First-principles data

amorphous indium-zinc oxide (1:3 In:Zn), O atom (bonded to 4 Zn; 2.98 Å from the defect) at interstitial H (charge +1; as a hydroxyl; nearest metals Zn at 2.3 Å, In at 2.5 Å, Zn at 2.7 Å, Zn at 2.7 Å and Zn at 2.8 Å); LAK on r2SCAN geometries (remark: such values missed their lab check; a learned potential made the glass; includes a lasting rearrangement of the glass); ¹⁷O QCC (C_Q) -1.80 MHz